Simulation summary

Compound, Symmetry, Method, Heat of formation [eV atom⁻¹]
Ag2BiGaO4, P-3m1, r2SCAN, -0.96